DFT results

Calculations on Mg2 O8 Sr1 V2 (space group #110) with r²SCAN yield a rigidity modulus of 51.4 GPa, a tensile modulus of 130 GPa, a negative ratio of transverse to axial strain of 0.26, a ρ_calc of 3.85 g cm⁻³, a K of 90.3 GPa and a universal anisotropy index A^U of 0.07.
Calculations on SnGe2Si (space group I-42d) with GW (G0W0@r2SCAN) yield a calculated band gap Eg of 1.0 eV.